With HSE06, we obtain for PtAgCu2 [P2/m] (remark: doubtful: it includes the strain energy of another functional's geometry) an energy of formation of -0.05 eV/atom.

Calculations on Au3Cu2 [P-3m1] with r²SCAN yield a lattice constant a of 4.255 Å, a lattice constant c of 5.235 Å, a density of 14.53 g/cm³, a mean distance to the nearest neighbour of 2.591 Å, a shortest distance from Au to its first shell of neighbours of 2.591 Å and a longest distance from Au to its first shell of neighbours of 3.058 Å.

Calculations on SnVF5 [Immm] (ferromagnetic (110) planes stacked antiferromagnetically) with LDA+U (remark: doubtful: it includes the strain energy of another functional's geometry) yield an energy relative to the ferromagnetic start of -42.00 meV per V atom.

Calculations on Fe2As2N3Br3 [P1] with rVV10 yield a calculated band gap of 0.35 eV.

With rVV10, we obtain for FeCo4Pt [P6/mmm] a volume of 12.3 Å³/atom.

Calculations on C16F8I2 [P21/c] (P = 8 GPa) with rVV10 yield a mean electron mass of 2.25 m_e.

With HSE06, we obtain for LiVO3 [R-3] an energy of formation of -2.42 eV/atom.

With PBEsol, we obtain for SrCa3Ir2Ag2N2 [Fmmm] a density of states within about 0.4 eV of the Fermi level of 0.380 states/eV per atom.

Calculations on AlGaN2 [P3m1] (+2.4% uniaxial strain along [11-20]) with MACE-MPA-0+D3(BJ) (machine-learned potential) yield a volume of 11.0 Å³/atom.

With PET-MAD-S 1.6 (machine-learned potential), we obtain for V10NbW [P2/m] a volume of 14.2 Å³/atom.

With r²SCAN, we obtain for β-W-type Nb3In (ε_biax = -1% in the (001) plane) a density of 8.827 g/cm³, a mean distance to the nearest neighbour of 2.699 Å, a shortest distance from In to its first shell of neighbours of 2.947 Å, a longest distance from In to its first shell of neighbours of 2.976 Å and a strain normal to the (001) plane of 1.055 %.

With PBEsol, we obtain for CeRu2Sb2 [I4/mmm] a volume of 20.8 Å³/atom.

Calculations on KWOsO6 [P312] with r²SCAN yield a density of 6.046 g/cm³, a mean distance to the nearest neighbour of 2.028 Å, a lattice constant a of 5.242 Å and a lattice constant c of 5.877 Å.

With DD-r2SCANH, we obtain for Be2Zn3S5 [R3m] (P = 10 GPa) a calculated smallest direct gap of 4.968 eV.

With LDA, we obtain for UCuSb2 [P4/nmm] an energy of formation of -0.13 eV/atom.

With PBEsol, we obtain for Sc3AsSeS [Imm2] (ε_biax = -1.5% in the (001) plane) a density of states within about 0.2 eV of the Fermi level of 0.429 states/eV per atom, an energy relative to the unstrained cell of 5.067 meV/atom and a mean in-plane stress, positive in tension of -2.990 GPa.